Calculated properties

BiIn2GaS6 (space group P21/m, #11)
functional: r²SCAN and r²SCAN+rVV10
electronic permittivity: 7.18
ionic permittivity: 11.5
refractive index: 2.68
birefringence: 0.242
reflectance below the gap: 0.208
electronic polarisability: 37.4 Å³ per formula unit